Simulation summary

crystal; symmetry; theory; result
SrO2; Pna2_1, orthorhombic; GGA-PBEsol; highest zone-center phonon frequency of the computed cell 884.2 1/cm
ZrCa2O4; Pbam, orthorhombic; GGA-PBEsol; "lowest optical phonon frequency at Γ (imaginary shown as negative) 101.2 1/cm; orientationally averaged electronic relative permittivity ε_r,∞ 4.171; n_∞ (orientational average) 2.042"